Simulation summary

hybrid DFT (HSE06) run on rhombohedral MoMgF6 in R-3 finished: largest local magnetic moment (spin contribution) = 1.726 Bohr magnetons
HSE06+D3(BJ) run on hexagonal tantalum(IV) selenide in P-6m2, vanadium substituting for tantalum (site 1 of 3), 1 in 12 finished: largest local magnetic moment (spin contribution) = 1.952 Bohr magnetons
MS0 run on Rb3FeO3 in C2/m finished: largest local magnetic moment (spin contribution) = 3.875 Bohr magnetons
DFT-PBEsol run on (0001) rhombohedral Fe6MgGe4 surface in R-3m, 6.5 Å film finished: largest local magnetic moment (spin contribution) = 1.874 Bohr magnetons
r2SCAN+rVV10 run on (010) orthorhombic InMoO4 surface in Cmmm, 6.8 Å film finished: largest local magnetic moment (spin contribution) = 0.675 Bohr magnetons
hybrid DFT (HSE06) run on (11-20) rhombohedral MoBaF6 surface in R-3m, 7.5 Å film finished: largest local magnetic moment (spin contribution) = 1.244 Bohr magnetons
MVS run on orthorhombic copper(II) metasilicate in Pmma (remark: not the ground state) finished: largest local magnetic moment (spin contribution) = 0.664 Bohr magnetons
hybrid DFT (HSE06) run on FeBiSbF8 in Cm finished: largest local magnetic moment (spin contribution) = 3.617 Bohr magnetons, alloy formation enthalpy from the C2/m parent compounds FeBi2F8 and FeSb2F8 = 11.43 meV atom⁻¹
r2SCAN+D3(BJ) run on monoclinic indium orthotantalate in C2/m, tungsten substituting for tantalum (W_Ta), 1 in 6 (remark: doubtful: the result may have an error that comes from the set-up or the analysis) finished: largest local magnetic moment (spin contribution) = 0.416 Bohr magnetons
BEEF-vdW run on La4Ni3O8 in I4/mmm, Cr substituting for Ni (site 1 of 2), 1 in 6 (remark: doubtful: differences from other cells or methods may come from unequal k-meshes, smearings or other settings) finished: largest local magnetic moment (spin contribution) = 3.224 Bohr magnetons
hybrid DFT (HSE06) run on tetragonal NbCu2NdBa2O8 in P4/mmm finished: largest local magnetic moment (spin contribution) = 2.922 Bohr magnetons; vs experimental value: NbCu2NdBa2O8 (phase not stated): ordered moment 0.74 μB (powder, for Nd, along c, saturation moment, neutron diffraction)
EV93 run on (110) monoclinic VNiO4 surface in C2/c, 13.6 Å film finished: largest local magnetic moment (spin contribution) = 1.407 Bohr magnetons
DFT (r2SCAN) run on Ba6Os2N6O in R-3, neutral Os vacancy, 30-atom cell finished: largest local magnetic moment (spin contribution) = 0.423 Bohr magnetons
DFT-PBEsol run on monoclinic CrCs4SeS3 in Cm finished: largest local magnetic moment (spin contribution) = 1.880 Bohr magnetons, alloy formation enthalpy from the I-42m parent compounds Cs4CrSe4 and Cs4CrS4 = 0.244 meV atom⁻¹
MS1 run on rhombohedral Gd4Ca3O9 in R3 (remark: doubtful) finished: largest local magnetic moment (spin contribution) = 6.832 Bohr magnetons
hybrid DFT (HSE06) run on (100) monoclinic Ni5CoRh4 surface in C2/m, 6.4 Å film finished: largest local magnetic moment (spin contribution) = 2.408 Bohr magnetons
DFT (LDA) run on MoW3C4, (100)-oriented film, about 7 Å thick ({11-20} on the underlying hexagonal axes), with Cr for the outermost Mo (remark: doubtful) finished: largest local magnetic moment (spin contribution) = 0.000 Bohr magnetons
DFT-PBEsol run on Sc6ReO12 in R-3, (10-11) surface, 11.7 Å film finished: largest local magnetic moment (spin contribution) = 0.450 Bohr magnetons
r2SCAN+D3(BJ) run on rhombohedral Ga8PAs4Sb3 in R3m, neutral gallium vacancy (V_Ga) (site 7 of 8), 48-atom cell finished: largest local magnetic moment (spin contribution) = 0.324 Bohr magnetons
optB88-vdW+U run on monoclinic BiMnSe2I in C2/m (remark: not the ground state) finished: largest local magnetic moment (spin contribution) = 4.558 Bohr magnetons
HSE12s run on VO2 in Pbca finished: largest local magnetic moment (spin contribution) = 0.862 Bohr magnetons
hybrid DFT (HSE06) run on Rb2NaMnF6 in I4/mmm, (100) surface, 5.9 Å film finished: largest local magnetic moment (spin contribution) = 3.426 Bohr magnetons
DFT-PBEsol run on triclinic La3Sr3Na3OF17 in P1 finished: largest local magnetic moment (spin contribution) = 0.869 Bohr magnetons
rVV10 run on V3O7 in Pmmn (remark: doubtful: the moment doesn't fit the electron count, so bands are partly filled on this k-mesh) finished: largest local magnetic moment (spin contribution) = 0.331 Bohr magnetons
DFT (r2SCAN) run on monoclinic NiK3CsO4 in Cm finished: largest local magnetic moment (spin contribution) = 0.966 Bohr magnetons, alloy formation enthalpy from the C2/m parent compounds Cs4NiO4 and K4NiO4 = 12.53 meV atom⁻¹
DFT-PBEsol run on cubic Cs3SO4F in P-43m, selenium substituting for fluorine (Se_F), 1 in 4 (remark: doubtful: differences from other cells or methods may come from unequal k-meshes, smearings or other settings) finished: largest local magnetic moment (spin contribution) = 0.738 Bohr magnetons
HISS run on (010) monoclinic ErNa3Cl6 surface in P21/c, 3.6 Å film finished: largest local magnetic moment (spin contribution) = 2.972 Bohr magnetons
r2SCAN+D3(BJ) run on orthorhombic TiClI2 in Cmcm, neutral chlorine vacancy (V_Cl), 32-atom cell finished: largest local magnetic moment (spin contribution) = 1.037 Bohr magnetons
BEEF-vdW run on orthorhombic VZn2O4 in Imma finished: largest local magnetic moment (spin contribution) = 0.993 Bohr magnetons
r2SCAN+rVV10 run on (11-20) rhombohedral CrCsTe2 surface in R-3m, 8.3 Å film finished: largest local magnetic moment (spin contribution) = 3.490 Bohr magnetons
DFT-PBEsol run on cubic CrRb3H6 in Fm-3m, strontium substituting for rubidium (Sr_Rb) (12-fold site), 1 in 12 finished: largest local magnetic moment (spin contribution) = 2.105 Bohr magnetons
HSE12s run on triclinic LiPVO4F in P-1, molybdenum substituting for vanadium (Mo_V) (site 1 of 2), 16.7% Mo (remark: doubtful: differences from other cells or methods may come from unequal k-meshes, smearings or other settings) finished: largest local magnetic moment (spin contribution) = 1.975 Bohr magnetons